DFT results

| Compound | Space group | System | Theory | Remark | vF (Fermi-surface average) [×10⁵ m/s] |
|---|---|---|---|---|---|
| Rh3Tl2S2 | R-3m | r2SCAN structure | LAK | - | 3.64 |
| CaCu2Si2 | I4/mmm | at the r2SCAN equilibrium geometry | DFT (r2SCAN) | - | 8.80 |
| CaCu2Sn2 | C2/m | r2SCAN-optimized geometry with lattice parameters b < c < a | DFT (r2SCAN) | - | 8.46 |
| Zr5Sn3N | P6_3/mcm | at the r2SCAN equilibrium geometry | LAK | - | 3.33 |
| D023-ZrGa3 | - | at the r2SCAN equilibrium geometry | DFT (r2SCAN) | - | 9.17 |
| Hf2Pd2In | P4/mbm | at the r2SCAN equilibrium geometry | LAK | - | 5.46 |
| La11Ni4In9 | Cmmm | r²SCAN meta-GGA geometry, axes labelled b, a, c from longest to shortest | LAK | - | 3.37 |
| SrNiSn3 | I4mm | at the r2SCAN equilibrium geometry | r2SCAN + SOC | - | 7.15 |
| YAuAl | Pnma | r2SCAN structure, axes b < a < c | DFT-PBEsol | - | 4.37 |
| MnP-type MoAs | - | r2SCAN-optimized geometry with lattice parameters b < a < c | LAK | - | 3.75 |
| BaRu2Ge2 | Fddd | r2SCAN-optimized geometry with lattice parameters a < b < c | r2SCAN + SOC | - | 3.06 |
| Ca2SnGe2 | P4/mbm | r2SCAN structure | hybrid DFT (HSE06) | - | 7.64 |
| Ta2OsB2 | P4/mnc | at the r2SCAN equilibrium geometry | LAK | - | 3.91 |
| C54 TiGe2 | - | r2SCAN-optimized geometry with lattice parameters a < b < c | LAK | - | 7.54 |
| SrGa2H2 | P-3m1 | r2SCAN structure | LAK | its Fermi surface is small, so slight doping could change this greatly | 5.30 |
| Ba2Bi | I4/mmm | at the r2SCAN equilibrium geometry | r2SCAN + SOC | without dispersion, so weakly bound layers or chains may lie too far apart | 3.54 |
| HfGa | Pbcm | crystal structure from r²SCAN, lattice constants ordered c < b < a | r2SCAN + SOC | - | 3.21 |
| La2Te5 | Cmcm | r2SCAN-relaxed structure, a < c < b | DFT (r2SCAN) | without dispersion, so weakly bound layers or chains may lie too far apart | 14.4 |
| ZrPt | Cmcm | r2SCAN-relaxed structure, a < c < b | hybrid DFT (HSE06) | the lattice has imaginary phonons at 295 K in one or more functionals | 6.44 |
| YCu4In | F-43m | at the r2SCAN equilibrium geometry | LAK | its Fermi surface is small, so slight doping could change this greatly | 4.03 |
| YHg3 | P6_3/mmc | at the r2SCAN equilibrium geometry | DFT (r2SCAN) | - | 7.52 |
| Ti3Pt5 | Ibam | r2SCAN structure, axes a < c < b | DFT (r2SCAN) | - | 2.83 |
| Ti2InC MAX phase | - | at the r2SCAN equilibrium geometry | DFT (r2SCAN) | - | 5.31 |
| Zr5SiSb3 | P6_3/mcm | at the r2SCAN equilibrium geometry | r2SCAN + SOC | - | 3.72 |
| YPtAl | Pnma | r2SCAN-optimized geometry with lattice parameters b < a < c | r2SCAN + SOC | - | 4.50 |
| NbPtSi | Pnma | r2SCAN-optimized geometry with lattice parameters b < a < c | hybrid DFT (HSE06) | - | 4.02 |
| Lu3Ir | Pnma | r²SCAN meta-GGA geometry, axes labelled b, a, c from longest to shortest | DFT-PBEsol | - | 2.65 |
| RhIn3 | P42/mnm | r2SCAN structure | DFT-PBEsol | - | 5.28 |
| C15 Laves phase BaPd2 | - | at the r2SCAN equilibrium geometry | DFT (r2SCAN) | - | 4.60 |
| La2Zn5Pb | Cmcm | r2SCAN-relaxed structure, a < c < b | DFT (r2SCAN) | - | 4.26 |
| CaZnGe | P6_3/mmc | at the r2SCAN equilibrium geometry | DFT (r2SCAN) | - | 4.33 |
| Au2Pb | Fd-3m | at the r2SCAN equilibrium geometry | r2SCAN + SOC | - | 4.80 |